Simulation summary

PBEsol + Boltzmann transport with a constant mean free path gives La3Ni4Ga2 in C2/m (r2SCAN structure, axes b < c < a) (remark: not checked against measurements) a transverse orbital magnetoresistance Δρ/ρ at Bλ = 100 T nm (averaged over three axes) of 3.0 %, a transverse orbital magnetoresistance Δρ/ρ at Bλ = 1000 T nm (averaged over three axes) of 69 %, an orbital Δρ/ρ (B ∥ I, three-axis average, Bℓ = 100 T nm) of 1.6 % and an orbital Δρ/ρ (B ∥ I, three-axis average, Bℓ = 1000 T nm) of 31 %. HSE06-D3(BJ)//r2SCAN+rVV10 predicts that the reaction O-[C8H11O2Si]* + Hf(NMe2)4 → O-Hf(NMe2)3* + [C8H11O2Si]NMe2 (Hf(NMe2)4 = tetrakis(dimethylamido)hafnium) at a full inhibitor layer of trimethoxy(phenyl)silane (bound by SiPh(OMe)3 + H* → SiC8H11O2* + CH4O; 2.1 per nm²), less one molecule per cell, on amorphous SiO2 film surface with an areal OH density of 4.1/nm² (1.45 nm² cell) (remark: not checked against measurements; one patch of a glass that a learned potential made; the reference layer relaxed to a lower form; the slab has a lower form) has a ΔE_rxn (separated reactants → adsorbed products) of -0.34 eV and an overall reaction energy, separated reactants to separated products of -0.21 eV. DFT-r2SCAN gives an O atom (bonded to 3 In and 1 Zn; 2.54 Å from the defect) at an O vacancy holding two H (charge +2; as one H on metal and a hydroxyl; the missing O was bonded to 2 In, 1 Ga and 1 Zn; nearest metals Ga at 2.0 Å, In at 2.2 Å, Zn at 2.5 Å, In at 2.5 Å and Zn at 3.2 Å) in InGaZnO4 (amorphous) (remark: not checked against measurements; a learned potential made the glass; without the cell's charged background, about 0.2 eV higher per unit of positive charge; with the core hole its sign may differ) an initial-state chemical shift of the O 1s binding energy from its mean in the defect-free film of 0.39 eV and an initial-state oxygen 1s core-electron binding energy minus that of the same atom without the defect of 0.28 eV. transition-state theory on r2SCAN+rVV10 gives an Al monomer at a close-packed step on Cu(100) (remark: this method missed its lab check on barriers; the prefactor is assumed, and may be tenfold off) a push-out rate per path for descending the step at 25 °C of 1.2e+06 s⁻¹, a push-out rate per path for descending the step at 100 °C of 2.6e+07 s⁻¹, a push-out rate per path for descending the step at 250 °C of 9.3e+08 s⁻¹ and a push-out rate per path for descending the step at 400 °C of 6.7e+09 s⁻¹. DFT-r2SCAN predicts that an O vacancy near the interface of amorphous Al2O3 on amorphous InGaZnO4 (0.7 Å into the amorphous InGaZnO4 from interface 2) (remark: one site in one model; shallow levels aren't counted; a lower structure may be missing) has a charge state stable throughout the band gap of amorphous InGaZnO4 of 2 e. DFT (LDA) gives TiO2:Y (rutile, 2 Y_Ti + 1 V_O in 8 f.u.) (lowest arrangement found, (101) film clamped to the lattice of RuO2, space group P1, the ideal rutile cell's axes, single domain at 0 K and fixed strain) (remark: the same calculation in r2SCAN+rVV10 missed its lab check; the rutile cell is partly reconstructed; the cell is polar, so this may be a frozen ferroelectric's response; undoped rutile TiO2 comes out much too soft) a directionally averaged static relative permittivity εr of 37.6, a static dielectric constant εs normal to the film plane of 44.0, a static k-value in the a direction of 31.9, a b-axis static dielectric constant of 29.1 and a c-axis static dielectric constant of 51.8. DFT-r2SCAN predicts that aluminum-doped SiGe (F-43m) with a dopant concentration of 8.7×10²⁰ atoms/cm³ (3.7% of the silicon replaced) (ordered alloy, periodic array of neutral dopants, at the undoped r2SCAN lattice, no spin-orbit coupling) (remark: not checked against measurements) has a ΔE_VBM (doped minus undoped, host cores aligned) of 0.128 eV, a remaining spectral weight at the top of the valence band of 94 %, a proportion of the VBM wavefunction residing on Al of 2.7 %, an EC(doped) − EC(undoped) with the host cores aligned of 0.063 eV, a Bloch character retained by the conduction band edge of 99 % and an aluminum character of the conduction band edge of 1.0 %. PBEsol on r2SCAN geometries predicts that interstitial Mg in TiSi2 in Fddd (remark: not checked against measurements; a lower, disordered structure isn't counted; it pushes an atom of Si off its site) has a dissolution energy of Mg, referenced to bulk Mg of 4.03 eV. r2SCAN with a full core hole predicts that an O atom (neighbours Ga at 1.91 Å (which has 5 O), Ga at 1.94 Å (4 O), Zn at 2.04 Å (4 O), In at 2.14 Å (6 O)) in amorphous mixed oxide of indium, gallium and zinc in the atomic proportions 1:2:1 (defect-free, quenched sample 4, 1 eV broadening, energy scale calibrated to ZnO's measured peak) (remark: not checked against measurements; a learned potential made the glass) has an O K-edge σ_abs at peak 1 of 3 of 1.27 Mb, a X-ray absorption cross-section σ at the 2nd of 3 O K-edge peaks of 0.44 Mb and an absolute height of the 3rd of 3 oxygen K-edge absorption peaks of 0.42 Mb. r2SCAN+rVV10 gives a free-standing h-BN monolayer with one HF molecule on it and a four-atom pore (one N and its three neighbours removed) whose 6 edge atoms are replaced by O (at the transition state for passing through) a hole enlargement (displacement away from the guest in the sheet plane, averaged over the nearest atoms) of 0.01 angstrom, a maximum atomic displacement Δr_max within the membrane of 0.03 angstrom, an energy cost of deforming the sheet of 0.04 eV and a net magnetic moment of 0.00 μ_B. r2SCAN+rVV10//rev-vdW-DF2 predicts that the reaction Co(Me-amd)2(g) + 2 SiH4(g) → CoSi2(s) + 2 CH3NC(CH3)NCH2(g) + 5 H2(g) (Me-amd: N,N'-dimethylacetamidinate) (remark: this method missed its lab check, putting depositions too far uphill) has an E_elec(products) − E_elec(reactants) of 0.37 eV, a Gibbs free energy change at 200 °C for gaseous reactants and products each at 1 bar of -2.20 eV, a Gibbs free energy change at 300 °C for gaseous reactants and products each at 1 bar of -2.65 eV and a Gibbs free energy change at 400 °C for gaseous reactants and products each at 1 bar of -3.11 eV. ωB97M-V//ωB97X-D3(BJ) predicts that gaseous HfH(NMe2) (name: (dimethylamido)hydridohafnium) (remark: not checked against measurements; the spin-orbit correction may lower a closed shell slightly too much) has a vertical ionization potential of 6.57 eV, an adiabatic ionization potential of 6.34 eV, an electron affinity at the fixed neutral geometry of 0.04 eV and an adiabatic electron affinity of 0.14 eV.